Computed values

1. ordered Ag2Te0.5Se2.5 (I4/m, no. 87), Bi_Se (next to 5 Ag and 1 Te), 1 in 15: mBEEF D(E) averaged from about 0.4 eV below to about 0.4 eV above EF 0.421 states/eV per atom
2. ScAsS (100) surface (P4/nmm, no. 129), 5.5 Å film: r²SCAN mean nearest-neighbour distance 2.535 Å, z_max − z_min of the slab's atomic positions 3.852 Å, closest atom–atom distance 2.457 Å
3. ordered Hf1.5Zr1.5C2N (P-3m1, no. 164): r2SCAN+D3(BJ)-ATM D(E) averaged from about 0.4 eV below to about 0.4 eV above EF 0.177 states/eV per atom
4. Cu4Ni4Pd (001) surface (I4/mmm, no. 139), 3.5 Å film: r2SCAN+rVV10 highest spin moment of any atom 0.764 μB